{"compound": "Ni2AgIn2", "system": "(11-20)-oriented slab, about 9 Å thick, with Au for the outermost Ag", "method": "DFT (PBEsol)", "⟨d_NN⟩ [Å]": 2.558, "separation of the outermost nuclei along the surface normal [Å]": 6.870, "minimum distance d_min from a substitution site to any atom in the rest of the slab [Å]": 2.583}
{"compound": "calcium ruthenium trioxide", "space_group": "R-3c", "system": "(11-20) face, 5.5 Å film", "method": "DFT (PBEsol)", "⟨d_NN⟩ [Å]": 1.986, "slab thickness between the outermost nuclei [Å]": 4.855, "minimum distance between any two atoms [Å]": 1.846}
{"compound": "Cd2In2O5", "space_group": "R3m", "system": "(11-20) surface, 7.1 Å film", "method": "HSE06 hybrid DFT", "⟨d_NN⟩ [Å]": 2.099, "slab thickness between the outermost nuclei [Å]": 5.808, "minimum distance between any two atoms [Å]": 2.032}
{"compound": "MgY2Sc", "space_group": "P4/mmm", "system": "(110) surface, 9.9 Å film", "method": "r2SCAN meta-GGA", "⟨d_NN⟩ [Å]": 3.200, "slab thickness between the outermost nuclei [Å]": 7.583, "minimum distance between any two atoms [Å]": 3.160}
{"compound": "Zr4CoAg", "space_group": "P4/mcc", "system": "(101) face, 6.2 Å film", "method": "r2SCAN meta-GGA", "⟨d_NN⟩ [Å]": 2.591, "slab thickness between the outermost nuclei [Å]": 4.909, "minimum distance between any two atoms [Å]": 2.374}
{"compound": "Ag5Cu3", "space_group": "I4mm", "system": "(100) face, 5.9 Å film", "method": "r2SCAN meta-GGA", "⟨d_NN⟩ [Å]": 2.608, "slab thickness between the outermost nuclei [Å]": 4.219, "minimum distance between any two atoms [Å]": 2.446}
{"compound": "TiVInC", "space_group": "P63mc", "system": "(11-20) surface, 7.6 Å film", "method": "r2SCAN meta-GGA", "⟨d_NN⟩ [Å]": 2.198, "slab thickness between the outermost nuclei [Å]": 6.310, "minimum distance between any two atoms [Å]": 1.898}
{"compound": "Na2AgCl3", "space_group": "Immm", "system": "(001) face, 11.7 Å film", "method": "HSE06 hybrid DFT", "⟨d_NN⟩ [Å]": 2.729, "slab thickness between the outermost nuclei [Å]": 9.977, "minimum distance between any two atoms [Å]": 2.673}